Computed values

TASK gives near-interface Ga dangling bond (N3 backbonds) + NH2, SiO2 on polar GaN (0.7 Å into the GaN from interface 1, the Ga face, (0001), of GaN against SiO2) (remark: one site in one model; one charge is only metastable; a lower structure may be missing; the passivant also bonds to other atoms; its depth differs with its charge; the same calculation in HSE06 missed its lab check) a Fermi level position above the GaN VBM where the stable charge state changes between +2 and 0 of -0.06 eV and a Fermi level position above the GaN VBM where the stable charge state changes between +1 and 0 of -0.22 eV.